Calculated properties

K2 O4 Rb1 Re1 (space group I-4), (001)-plane biaxial strain: -0.8% by LC-ωPBE (remark: without LO-TO splitting) => top zone-centre optical mode 914 cm-1
fcc Ag, (111)-plane biaxial strain: -1.5% by EAM (force field) => strain energy 5.109 meV/atom, mean biaxial stress (tension positive) -3.327 GPa